Calculated properties

1. In<sub>2</sub>Ga<sub>2</sub>PAs<sub>2</sub>Sb in Pmm2: DFT-PBE (remark: doubtful: it includes the strain energy of another functional's geometry) energy relative to the composition-weighted average of In<sub>4</sub>PAs<sub>2</sub>Sb and Ga<sub>4</sub>PAs<sub>2</sub>Sb in their Pmm2 forms 22.25 meV atom⁻¹